Computed values

According to HSE06, CaMgSe2 (R-3m) has a calculated smallest direct gap of 3.611 eV.
According to PBEsol, rhombohedral Co3 Ga1 Sc2 (R-3m) (pressure: 10 GPa) has a density of states within about 0.2 eV of the Fermi level of 1.122 states/eV per atom.
According to PBEsol, tetragonal C2 Ge3 La2 Si1 W4 (I4mm) (+0.8% axial strain in the [110] direction) has a volume of 16.6 Å³/atom.
According to r2SCAN, Pb2Ge3 (C2/m) has a mean distance from the Pb site to its 4 nearest neighbours of 2.825 Å.